First-principles data

Within SevenNet-l3i5 (machine-learned potential), trigonal CuZnO₂ [No. 156] is found to have a C44 of 16.11 GPa, a Poisson's ratio from the Hill-averaged bulk and shear moduli of 0.435, a speed of sound (longitudinal, polycrystalline) of 4.836 km s⁻¹, a S-wave velocity of the polycrystalline material of 1.642 km s⁻¹ and a Debye temperature from elastic constants of 242.4 K.